formula  space group  system  theory  result
triclinic CuZn2(PO4)2  #2  evaluated at temperature T = 300 K  r2SCAN  κL along a 8.6 W/m-K; LTC along the b-axis 6.9 W/m-K; lattice thermal conductivity along the c axis 5.6 W/m-K
orthorhombic Ag2S3  #43  holes in the valence band  HSE06 with spin–orbit coupling  900 K Seebeck coefficient when doped to 1e+18 carriers per cubic centimeter 581 uV/K; 900 K Seebeck coefficient when doped to 1e+19 carriers per cubic centimeter 384 uV/K; 900 K Seebeck coefficient when doped to 1e+20 carriers per cubic centimeter 196 uV/K; 900 K Seebeck coefficient when doped to 1e+21 carriers per cubic centimeter 60 uV/K